First-principles data

1. Mg3Zn3Se4Te2 (#156): r2SCAN+D3(BJ) calculated Eg^dir 1.503 eV
2. Nb2WHfO8 (#65): r2SCAN+D3(BJ) cell volume per atom 12 Å^3/atom